tetragonal Sc$_{4}$IrZn$_{3}$ (P4/mmm, no. 123) was studied in r²SCAN, where its CIE L* equals 74, its a* value equals 3, its CIELAB yellow-blue coordinate b* equals 4 and its colour coordinate C* (CIELAB) equals 5. Within r²SCAN, monoclinic Sc$_{6}$AsP$_{2}$Se$_{3}$ (C2/m, no. 12) is found to have a CIE L* of 60, an a* value of -1, a CIELAB yellow-blue coordinate b* of -6 and a colour coordinate C* (CIELAB) of 6.